{"formula": "InKS2", "sg": "C2", "xc": "DFT (LDA)", "remark": "doubtful: it includes the strain energy of another functional's geometry", "energy of formation [eV per atom]": -0.92}
{"formula": "HgZnCd4Te6", "sg": "P1", "xc": "DFT (r2SCAN)", "energy of formation [eV per atom]": -0.50}
{"formula": "Si2Ge", "sg": "P6_3/mmc", "xc": "RPA@r2SCAN", "energy of formation [eV per atom]": 0.71}
{"formula": "Au5CrAs", "sg": "P4/mmm", "xc": "PET-OMat-S (machine-learned potential)", "remark": "not the ground state", "energy of formation [eV per atom]": 0.10}